| compound | symmetry | case | functional | remark | result | measured |
|---|---|---|---|---|---|---|
| CuAl7 | C2/m, no. 12 | - | PBEsol | - | DOS within ~0.2 eV of EF 0.377 states/eV per atom | - |
| GeSn4C5 | R3m | - | r2SCAN+rVV10 | doubtful: it includes the strain energy of another functional's geometry | enthalpy of formation 1.11 eV atom⁻¹ | - |
| B4P2AsSb | Cm | - | PBE | - | enthalpy of formation -0.02 eV atom⁻¹ | - |
| HfSnS4 | P3m1 | - | PBE+D3(BJ) | - | computed min. direct gap 1.723 eV | - |
| B2NAs | P-4m2 | +1% biaxial strain in the (110) plane | MACE-MPA-0+D3(BJ) (machine-learned potential) | doubtful: it relaxed to a cell whose proportions differ from the given one's by over 8%; without LO-TO splitting | highest Γ-point phonon frequency 779 cm-1 | - |
| ordered Mg0.2Cd0.8Te | I-4m2, no. 119 | - | PET-OMat-S (machine-learned potential) | - | Voigt–Reuss–Hill shear modulus 12.80 GPa; VRH-averaged elastic modulus E 34.17 GPa; elastic constant C11 55.22 GPa; elastic constant C12 19.01 GPa; elastic constant C13 29.23 GPa; elastic constant C33 44.22 GPa | - |
| NiAg | R-3m | - | PBEsol | - | net spin moment 0.11 μB/atom | - |
| YCoPb5 | P4/mmm, no. 123 | - | PBE | - | ρ 10.43 g/cm^3; mean NN distance 3.036 angstrom; unit-cell parameter a 4.826 angstrom; lattice parameter c 8.090 angstrom; mean distance between the Pb site and its first-shell neighbors 3.207 angstrom | - |
| yttrium chloride | - | two-dimensional structure, biaxial in-plane strain ε = -0.75% | HSE06@PBE | - | E_vac − E_VBM 9.38 eV | - |
| Pt3NiGeSi3 | Pm, no. 6 | +2.25% shear deformation between [001] and [010] | PBEsol | - | computed Eg 0.00 eV | - |
| ScGaGe | P6_3/mmc, no. 194 | - | r²SCAN | - | enthalpy of formation -0.42 eV atom⁻¹ | - |
| InNbO2Te2 | P2_1, no. 4 | uniaxial strain ∥ [001]: -1% | PBEsol | - | computed min. direct gap 0.522 eV | - |
| tantalum carbide | P-62m, no. 189 | - | SevenNet-0 (machine-learned potential) | - | bulk modulus 310 GPa | TaC (Fm-3m): bulk modulus 330 GPa (298 K, isothermal) |
| AlBN2 | R3m, no. 160 | (0001) biaxial strain, ε = +1% | GW (G₀W₀@PBE) | - | computed min. direct gap 5.534 eV | - |
| ordered InSe0.75S0.25 | P-6m2, no. 187 | - | HSE06 | - | computed Eg 1.29 eV | - |
| M'-yttrium tantalate | P2/c, no. 13 | starting from the P2/c structure | PBEsol | - | smallest separation between any tantalum atom and another atom 1.876 angstrom | - |